First-principles data

crystal & symmetry & case & functional & mean distance from B to 3 N neighbours (for the defect's B) [Å] & mean distance from O to 3 Al neighbours (for the defect's O) [Å] \\
\hline
wurtzite AlN & P63mc & O_N–B_Al complex, charge 0, Cs symmetry & HSE06 at r2SCAN's lattice & 1.595 & 1.825 \\